[PBE0-D3(BJ)] gaseous InCl2(SMe): shortest In-Cl distance (centre to ligand) = 2.306 Å, longest In-Cl distance (centre to ligand) = 2.320 Å, In-S distance (centre to ligand) = 2.350 Å, intrinsic atomic orbital charge on the central In = 0.90 e, Bader charge on the central In = 1.48 e
[ωB97X-D3(BJ)] gaseous InCl2(dmp)⁻, doublet, anion of: dichloro(3-dimethylaminopropyl)indium: shortest In-Cl distance (center to ligand) = 2.494 Å, longest In-Cl distance (center to ligand) = 2.510 Å, In-C distance (center to ligand) = 2.208 Å, In-N distance = 2.838 Å, smallest C-In-Cl angle = 101 degrees, largest C-In-Cl angle = 103 degrees
[ωB97X-D3(BJ)] gaseous InCl2(OMe)⁺, doublet, cation of: dichloro(methoxo)indium: shortest In-Cl distance (center to ligand) = 2.221 Å, longest In-Cl distance (center to ligand) = 2.232 Å, In-O distance = 2.230 Å, Cl-In-Cl angle = 155 degrees, smallest Cl-In-O angle = 101 degrees, largest Cl-In-O angle = 104 degrees